Calculated properties

## La₃SbN₂ (space group Pmmn)
HSE06 with spin–orbit coupling results
undoped Seebeck coefficient (300 K): -36 μV/K
undoped Seebeck coefficient (600 K): 12 μV/K
undoped Seebeck coefficient (900 K): 27 μV/K

## Sr₂Ag₂NiO₂Se₂ (space group I4/mmm)
r²SCAN results
remark: has imaginary modes; may be too low, without LO-TO splitting
highest phonon frequency: 525 cm-1

## ordered Bi₂Te₀.₅S₂.₅ (space group C2/m)
r2SCAN with spin–orbit coupling results
remark: The undoped crystal's own electrons and holes change the coefficient by 10 μV/K or more up to 10¹⁸ per cm³ at 300 K, up to 10²⁰ at 600 K and up to 10²⁰ at 900 K, and the second set's often at heavier doping and lower temperature too. Those values, of which some even have their sign reversed, hang on the gap, and on giving electrons and holes the same relaxation time. r2SCAN usually makes a gap too narrow. HSE06 gives these bands a gap of 0.33 eV
undoped conductivity over relaxation time (third, 300 K): 0.038 ×10¹⁸ per Ω m s
undoped conductivity over relaxation time (third, 600 K): 0.74 ×10¹⁸ per Ω m s
undoped conductivity over relaxation time (third, 900 K): 2.1 ×10¹⁸ per Ω m s

## AgSbTeO₆ (space group P3̄1c), 600 K
r²SCAN results
median speed (heat carriers along the best direction): 2.0 km/s
median lifetime (heat carriers along the best direction): 1.2 ps

## AgHgVO₄ (space group C2)
r2SCAN with spin–orbit coupling results
undoped Seebeck coefficient (best conducting, 900 K): -54 μV/K
undoped Seebeck coefficient (second, 900 K): -101 μV/K
undoped Seebeck coefficient (third, 900 K): -578 μV/K

## ZnIn2Te4 (space group I-4)
r2SCAN and r2SCAN+rVV10 results
highest polar longitudinal frequency: 194 cm-1

## VFeP (space group Pnma)
r²SCAN results
rms displacement along one axis at 0 K (V): 0.040 Å
rms displacement along one axis at 0 K (Fe): 0.035 Å
rms displacement along one axis at 0 K (P): 0.041 Å

## perovskite lanthanum lutetium oxide
r²SCAN results
rms displacement at 298 K (La, a): 0.072 Å
rms displacement at 298 K (La, b): 0.084 Å
rms displacement at 298 K (La, c): 0.077 Å
rms displacement at 298 K (Lu, a): 0.062 Å
rms displacement at 298 K (Lu, b): 0.064 Å
rms displacement at 298 K (Lu, c): 0.063 Å